Calculated properties

When Rb3PrTb2Te6 (space group C2/m) is calculated with HSE06 (remark: 4f levels left out), the calculated smallest valence-to-conduction band separation at the same k-point is 2.53 eV, the calculated band gap with SOC is 1.62 eV and the calculated min. direct gap (incl. SOC) is 2.41 eV.

We ran r2SCAN on TaNb6 (space group I4/mmm) and found that its shear elastic modulus is 27.6 GPa, its Young's modulus (Y) is 78.9 GPa, its Poisson's ratio ν is 0.43, its calculated density is 9.72 g/cm³, its incompressibility K is 179 GPa and its Ranganathan–Ostoja-Starzewski anisotropy index is 2.4.